First-principles data

At the rVV10 level, C<sub>16</sub>H<sub>8</sub>N<sub>2</sub> in #2 (remark: doubtful: the cell isn't fully relaxed) shows a min. optical phonon freq. at Γ (imag. as negative) of 49.07 1/cm.
According to HISS, Fr<sub>2</sub>AsOF<sub>5</sub> in #107 (-2.4% uniaxial strain parallel to [110]) has a CBM effective mass of 0.55 m_e.
At the PBEsol level, elemental bismuth (Bi) in #62 (external pressure of 4 GPa) shows a ⟨v<sub>F</sub>⟩ of 6.722 10⁵ m/s.
According to MN12-SX, ZnGeAs2 in P-4m2 has a density of states within about 0.2 eV of the Fermi energy of 0.026 states/eV per atom.
At the r²SCAN level, TiV<sub>4</sub>Pt<sub>3</sub> in #65 shows a formation energy per atom of -0.50 eV/atom.
At the HSE06+D3(BJ) level, C<sub>4</sub>H<sub>3</sub>N<sub>3</sub> in #7 shows a min. optical phonon freq. at Γ (imag. as negative) of 62.48 1/cm.
At the MEAM (force field) level, Pt<sub>5</sub>Cu in #38 shows a min. optical phonon freq. at Γ (imag. as negative) of 63.86 1/cm.
At the SCAN level, TaNb3N4 in C2/c (remark: doubtful: it includes the strain energy of another functional's geometry) shows a relative energy E<sub>rel</sub> (reference: Pmm2 ordering) of -2.112 meV/atom.